PBEsol run on Si: silicon with 2 Si and 1 Sn added, structure d43eb7 finished: energy from the start = -0.62 eV
PBEsol run on HfO2: the (−111) surface of monoclinic HfO2 with 1 Cl, 1 O and 3 H added, structure e997e5 finished: energy from the start = 0.02 eV